We ran r²SCAN on YScSe2 in R3m and found that its ρ is 5.43 g/cm3, its ΔE vs. competing phases is 13 meV atom⁻¹, its crystal binding energy relative to isolated atoms is 5.21 eV atom⁻¹ and its D(EF) is 0.25 per eV per atom.